DFT results

Q: What does BEEF-vdW give for Pt3Cu3Ga2 in Pmmm?
A: The formation energy is -0.4 eV per atom.